With PBEsol, we obtain for Ca4Sn2S3O5 in No. 6 an effective mass of electrons of 0.31 mₑ. With TASK, we obtain for the cesium sodium manganese hydride CsNaMnH6 in No. 216 an effective mass of electrons of 1.14 mₑ. With PBEsol, we obtain for the strontium tin nickel fluoride SrSn2NiF8 in No. 10 (with the lattice vectors of SrCo2NiF8) (remark: doubtful) an effective mass of electrons of 2.86 mₑ. With LDA, we obtain for the barium bismuth hafnium oxide BaBi2HfO6 in No. 146 (shear strain of +2.25% between the [0001] and [1-100] directions) (remark: doubtful) an effective mass of electrons of 1.01 mₑ. With TASK, we obtain for CsKNa2Mg4As4 in No. 107 an effective mass of electrons of 0.32 mₑ. With r2SCAN-L, we obtain for CS2 in Cmce (at 2 GPa) (remark: doubtful) an effective mass of electrons of 0.89 mₑ. With HSE06, we obtain for CsO2Cl in No. 63 (ε_biax = +3% in the (100) plane, all other strains zero) (remark: doubtful) an effective mass of electrons of 0.94 mₑ. Calculations on the calcium tin telluride CaSn2Te3 in No. 164 (+1% (0001) biaxial strain) with r2SCAN yield an effective mass of electrons of 0.19 mₑ. With LDA+SOC, we obtain for the rubidium magnesium iridium chloride RbMgIrCl6 in No. 149 an effective mass of electrons of 3.44 mₑ. Calculations on the lanthanum thallium selenide LaTlSe2 in No. 166 with mBJ (remark: doubtful) yield an effective mass of electrons of 3.97 mₑ. With HLE16, we obtain for Zn2Hg2SeTe3 in No. 8 an effective mass of electrons of 0.06 mₑ. Calculations on SnPb5Se5Te in No. 156 with r2SCAN (remark: doubtful) yield an effective mass of electrons of 0.14 mₑ. Calculations on Sc4Sb2Se9 in No. 8 with MS-PBEl (remark: doubtful) yield an effective mass of electrons of 0.89 mₑ. With PBEsol, we obtain for delafossite AgScO2 an effective mass of electrons of 0.58 mₑ. With r2SCAN+D3(BJ), we obtain for C8H20Cu2I2N4S4 in No. 2 (P = 2 GPa) (remark: doubtful) an effective mass of electrons of 3.93 mₑ. With r2SCAN, we obtain for the lead platinum oxide PbPtO3 in No. 63 (with the lattice vectors of BaPtO3) an effective mass of electrons of 0.81 mₑ.